| formula | symmetry | case | theory | density of states within about 0.4 eV of the Fermi level [states/eV per atom] |
|---|---|---|---|---|
| IrCoNi₄Al₆ | Fmm2, no. 42 | - | r2SCAN | 0.472 |
| BaZnGe₃ | I4mm, no. 107 | Au_Zn defect, substitution level 1/5 | WC | 0.319 |
| Ti₃TaC | C2/m, no. 12 | V_C⁰ defect, periodic cell with 30 atoms | HSE06 | 0.683 |
| Si₆GeSn₅ | Cm, no. 8 | V_Si⁰ defect (site 4 of 6), periodic cell with 36 atoms | rev-vdW-DF2 | 0.222 |
| Ca₂PtAu | Amm2, no. 38 | Na_Ca defect (next to 4 Au and 3 Pt), substitution level 1/12 | r2SCAN+SOC | 0.352 |
| Sr₂Pt₂Al₃GaSi₂ | C2, no. 5 | - | LDA | 0.366 |
| Ba₂CaTaO₆ | C2/m, no. 12 | V_Ba⁰ defect, periodic cell with 30 atoms | r2SCAN | 0.920 |
| Hf₆CuAs₂ | P31m, no. 157 | Hf_As⁰ defect, periodic cell with 27 atoms | PBEsol | 0.765 |